First-principles data

Formula & System & Theory & Remark & Result \\
\hline
a-HfO$_{2}$ (6.7 OH/nm²) & reaction [C6H6N]* + GaMe3 → Me* + [C6H6N]GaMe2 (GaMe3 = trimethylgallium) at a full inhibitor layer of aniline (bound by aniline + OH* → C6H6N* + H2O; 4.2 per nm²), less one molecule per cell,, 1.19 nm² surface unit cell & r2SCAN+rVV10 & not checked against measurements; one patch of a glass that a learned potential made & energy of the separated products relative to the separated reactants 0.95 eV \\
amorphous Si3N4 with 4.3 NH2 and 4.3 NH per nm² & reaction Ru(tmm)(CO)3 → Ru(tmm)(CO)2* + CO (Ru(tmm)(CO)3 = tricarbonyl(trimethylenemethane)ruthenium) at a full inhibitor layer of pinacolborane (bound by HBpin + H* → BC6H12O2* + H2; 1.7 per nm²), 1.16 nm² cell & ωB97M-V//r2SCAN+rVV10 & not checked against measurements; a spectator ligand has slipped on or left its metal; its edge-sharing tetrahedra may be unusually reactive; one patch of a glass that a learned potential made; the slab has a lower form & energy of the adsorbed products relative to the separated reactants 1.31 eV; energy of the separated products relative to the separated reactants 1.54 eV \\